Simulation summary

tetragonal ZrOS in P4/nmm, #129 (-3% strain applied along the [110] axis) was studied in DFT-PBEsol, where its lowest zone-center optical phonon frequency (negative if imaginary) equals 168.6 cm^-1.
Within PET-OMat-S (machine-learned potential), Fe4Co3Ni in P4/mmm is found to have a lowest zone-center optical phonon frequency (negative if imaginary) of 120.3 cm^-1.
half-Heusler TaFeSb in F-43m, #216 was studied in WC, where its lowest zone-center optical phonon frequency (negative if imaginary) equals 184.0 cm^-1.
AlHf2NbO8 in I-4 was studied in DFT-PBEsol, where its lowest zone-center optical phonon frequency (negative if imaginary) equals 94.93 cm^-1.
PbSiGe2 in P3m1, #156 was studied in DFT-PBEsol, where its lowest zone-center optical phonon frequency (negative if imaginary) equals 27.76 cm^-1.
barium scandium hafnium oxide (BaSc2HfO6) in P4/mmm, #123 was studied in CHGNet 0.3.0 (machine-learned potential), where its lowest zone-center optical phonon frequency (negative if imaginary) equals -197.4 cm^-1.
geikielite (MgTiO3) in R-3 was studied in MACE-MPA-0 (machine-learned potential), where its lowest zone-center optical phonon frequency (negative if imaginary) equals 211.3 cm^-1.
Within PET-OMat-S (machine-learned potential), TiGeO4 in Cmmm, #65 is found to have a lowest zone-center optical phonon frequency (negative if imaginary) of 74.07 cm^-1.